DFT-PBEsol gives Zr3V3C [Fd-3m] a density of states within about 0.4 eV of the Fermi energy of 1.203 states/eV per atom.
r²SCAN+rVV10 predicts that Pt substituting for Pd (site 3 of 7) in Fe3Pd13 [Amm2] (1 in 26) has a density of states within about 0.4 eV of the Fermi energy of 0.736 states/eV per atom, an electron spin polarization in an energy window around E_F of -45.25 %, a total spin magnetic moment of the cell of 28.76 Bohr magnetons and a largest local magnetic moment (spin contribution) of 3.582 Bohr magnetons.
B1WC predicts that GaAl5P6 [R3] has a calculated largest eigenvalue gap in the neighborhood of the Fermi level of 2.631 eV and a calculated HOMO-LUMO gap of 2.631 eV.
r²SCAN+D3(BJ) gives the Se_S defect (site 3 of 7) in W3TaS7Te [P3m1, no. 156] (site fraction 1/28) a density of states within about 0.4 eV of the Fermi energy of 0.204 states/eV per atom.